Simulation summary

CuP4Se4I (Cmce) by r²SCAN+rVV10 shifted to the HSE06 gap => n<sub>a</sub>(589 nm) 3.03, n<sub>b</sub>(589 nm) 2.65, refractive index for 589 nm light polarised parallel to the c-axis 2.76
tetragonal FrMgSb (#129) by r²SCAN+rVV10 shifted to the HSE06 gap => n<sub>⊥c</sub> (λ = 589 nm) 3.40, refractive index for 589 nm light polarised parallel to the c-axis 3.19
C18H18N4O10S2 (P-1) by r²SCAN+rVV10 shifted to the HSE06 gap => 589 nm refractive index along an indicatrix axis inclined at 42° to b 1.63, index of refraction at 32° to the a-axis for a wavelength of 589 nm 1.88, n(589 nm) at 41° from c 2.01
orthorhombic Cs<sub>2</sub>MnSnS<sub>4</sub> (#70) by r²SCAN+rVV10 shifted to the HSE06 gap => n<sub>a</sub>(589 nm) 2.14, n<sub>b</sub>(589 nm) 2.02, refractive index for 589 nm light polarised parallel to the c-axis 2.03
YPaSe4 (C2/m) by r²SCAN+rVV10 shifted to the HSE06 gap => refractive index at 589 nm nearly normal to the bc plane 2.53, n<sub>b</sub>(589 nm) 3.01, n(589 nm) at 6° from c 3.05
trigonal Ag<sub>3</sub>Mg<sub>2</sub>SbO<sub>6</sub> (#151) by r²SCAN shifted to the HSE06 gap => n<sub>⊥c</sub> (λ = 589 nm) 2.26, refractive index for 589 nm light polarised parallel to the c-axis 2.16
monoclinic SrMnO<sub>3</sub> (strontium manganite) (#15) by r²SCAN+U shifted to the HSE06 gap => index of refraction for 589 nm light polarized perpendicular to the bc-plane 2.12, n<sub>b</sub>(589 nm) 2.14, refractive index for 589 nm light polarised parallel to the c-axis 2.44
Cs3Ta2AsS11 (P21/c) by r²SCAN+rVV10 shifted to the HSE06 gap => n<sub>b</sub>(589 nm) 2.34, n(589 nm) at 21° from c 2.41, index of refraction at 48° to the a-axis for a wavelength of 589 nm 2.63
trigonal CsPbGaF<sub>6</sub> (#149) by r²SCAN shifted to the HSE06 gap => n<sub>⊥c</sub> (λ = 589 nm) 1.52, refractive index for 589 nm light polarised parallel to the c-axis 1.50
triclinic Mn<sub>2</sub>NbV<sub>3</sub>O<sub>12</sub> (#1) by r²SCAN+U shifted to the HSE06 gap => 589 nm refractive index along an indicatrix axis inclined at 41° to b 2.41, n(589 nm) at 41° from c 2.45, index of refraction at 27° to the a-axis for a wavelength of 589 nm 2.76
rhombohedral UHSI (#160) by r²SCAN+rVV10 shifted to the HSE06 gap => n<sub>⊥c</sub> (λ = 589 nm) 2.79, refractive index for 589 nm light polarised parallel to the c-axis 2.40
C5H8N2S (Cmcm) by r²SCAN+rVV10 shifted to the HSE06 gap => n<sub>a</sub>(589 nm) 1.84, n<sub>b</sub>(589 nm) 2.01, refractive index for 589 nm light polarised parallel to the c-axis 1.61
tetragonal Na<sub>2</sub>Cm<sub>2</sub>Ti<sub>3</sub>O<sub>10</sub> (#139) by r²SCAN shifted to the HSE06 gap => n<sub>⊥c</sub> (λ = 589 nm) 2.19, refractive index for 589 nm light polarised parallel to the c-axis 2.22
monoclinic C<sub>6</sub>H<sub>6</sub>BrClKNO<sub>3</sub>S (#14) by r²SCAN+rVV10 shifted to the HSE06 gap => index of refraction at 589 nm almost perpendicular to the ab-plane 1.75, n<sub>b</sub>(589 nm) 1.77, index of refraction at 3° to the a-axis for a wavelength of 589 nm 1.89
monoclinic Zn<sub>2</sub>PdF<sub>8</sub> (#12) by r²SCAN shifted to the HSE06 gap => n(589 nm) at 7° from c 1.75, refractive index at 589 nm nearly normal to the bc plane 1.90, n<sub>b</sub>(589 nm) 1.92
wolframite-type nickel molybdate by r²SCAN+U shifted to the HSE06 gap => n<sub>b</sub>(589 nm) 2.47, n(589 nm) at 27° from c 2.66, index of refraction at 28° to the a-axis for a wavelength of 589 nm 2.69